DFT results

crystal & symmetry & case & method & electron affinity (EA) [eV] \\
\hline
(001)-oriented YFeF$_{6}$ surface & Fm$\bar{3}$m, #225 & d$_{slab}$ = 4.1 Å & HISS & 3.9 \\
(11$\bar{2}$0)-oriented Cd$_{4}$HgSe$_{5}$ surface & R3m, #160 & d$_{slab}$ = 6.5 Å & LDA & 4.4 \\